Formula; Symmetry; System; Functional; Remark; EA [eV]
Ag₂ClBr(110); I-42d; 6.4 Å thin film; r2SCAN meta-GGA; -; 4.27
TiSiO₄; -; thin (010)-oriented layer, ~9 Å thick, indexed on the ordered crystal's axes, outermost O replaced by S; HISS; -; 5.60
Rb₂CaZn₂Se₄(010); C2/m; 4.1 Å thin film; HISS; -; 1.85
Hf2ZrSe6; C2/m; sheet, 1 layer; HSE06@PBE; -; 4.61
K4HgP2; R-3m; (11-20) surface, 11.2 Å film; WC; -; 1.27
InBr3; C2/m; sheet, 1 layer; PBEsol+D3; -; 4.25
SnGeBi₄Te₈; -; two-dimensional crystal; N12; -; 3.99
MgSn3O4; -; neutral Sn vacancy (site 1 of 2) in a sheet, 32-atom cell; DFT (PBEsol); doubtful; 4.63
ZnVO₃(010); Cmcm; 15.2 Å thin film; DFT (PBEsol); -; 4.67
In₃Al₂Sb₅(100); I-4m2; 6.8 Å thin film; r²SCAN+D3(BJ); -; 4.57
In₂GaAs₂Sb(100); I-4m2; 4.3 Å thin film; HSE06 hybrid DFT; -; 3.85
BeZn₂S₃(010); Imm2; 16.5 Å thin film; HSE06 hybrid DFT; -; 2.67
CuMoO₄-III(010); -; 4.8 Å thin film; HSE06 hybrid DFT; not the ground state; 5.24
Cd₃ZnS₂Se₂(010); Amm2; 15.8 Å thin film; r2SCAN meta-GGA; -; 3.80
NaAlSe2; I-42d; (110) surface, 9.4 Å film; revTPSS; -; 2.66
CsCl-type KF(110); -; 6.7 Å thin film; HLE17; -; 0.95
NaSrBi; -; thin (10-10)-oriented layer, ~7 Å thick, indexed on the ordered crystal's axes, outermost Sr replaced by Ca; DFT (PBEsol); -; 3.26
RbCrCl₃(100); C2/c; 12.0 Å thin film; HSEsol; not the ground state; 2.08
SrPdF6; R-3m; (11-20) surface, 14.5 Å film; optB88-vdW; -; 6.63
Hg2Zn3Se4Te; R3m; (010) surface, 8.4 Å film; MS-B86bl; -; 4.15
PtSSe; Cm; two-dimensional crystal, 1L nanosheet; r²SCAN+D3(BJ); doubtful; 4.86
BaMgSi; Pnma; (010) surface, 9.5 Å film; DFT (PBEsol); -; 2.75
Sc₂Bi₂Sb₂Te₉; Cm; two-dimensional crystal, thickness of 2 layers; N12; -; 3.95
orange HgI₂; I4₁/amd; two-dimensional crystal, thickness of 2 layers; PBEsol+D3(BJ); -; 4.65